Q: What does HSE06 give for the (001) surface of monoclinic BaAs$_{2}$P (#12) (t$_{film}$ = 13.5 Å)?
A: The calculated band-gap energy is 0.97 eV.

Task: estimate the optB86b-vdW result for tetragonal Fe$_{7}$Ir (#139).
Answer: average DOS within approximately ±0.4 eV of the Fermi level 0.942 states/eV per atom, near-E$_{F}$ spin polarization 15.11 % and largest atomic spin magnetic moment 2.395 μB

Q: What does LDA give for Zr3Ti3Sn2Pb (P-62m) (remark: doubtful: it includes the strain energy of another functional's geometry)?
A: The enthalpy of formation is -0.41 eV atom⁻¹.

Task: estimate the PBEsol result for a neutral tungsten vacancy in magnesium cobalt tungsten oxide Mg₂CoWO₆ (R3) (40-atom cell).
Answer: total spin magnetic moment of the cell 12 μB and largest atomic spin magnetic moment 2.567 μB

Task: estimate the r2SCAN+D3(BJ)-ATM result for a neutral Ra vacancy in RaB2SnO6 (R-3) (40-atom cell, from the pure elements) (remark: doubtful: the cell's symmetry or starting geometry may have kept it from a lower structure).
Answer: ΔE$_{f}$ 11.48 eV

Q: What does PBEsol give for YNbSn (P4/nmm)?
A: The average DOS within approximately ±0.2 eV of the Fermi level is 1.085 states/eV per atom.

Task: estimate the r2SCAN result for TiV2Mo (Fm-3m).
Answer: cell volume per atom 14.6 Å³ per atom

Task: estimate the LDA result for the (100) surface of monoclinic Mg$_{2}$Au$_{2}$Ag$_{3}$ (#12) (t$_{film}$ = 13.2 Å) (remark: doubtful: it includes the strain energy of another functional's geometry).
Answer: surface energy per unit area 1.53 J/m²